Computed values

With rev-vdW-DF2, we obtain for the reaction Ru(CH2CHCH2)2(cod)* → Ru(CH2CHCH2)2* + cod* on Ru(0001) precovered with 7.5 NH per nm² (1.59 nm² cell, cod: 1,5-cyclooctadiene) (remark: the layer has a lower arrangement that the search missed) a Ru-C distance in the transition state (breaking bond) of 3.96 Å, a magnitude of the transition state's imaginary frequency (rigid slab) of 106 cm-1, a net Bader charge on the adsorbate in the transition state of -0.04 e and a zero-point correction to the forward barrier of -0.16 eV.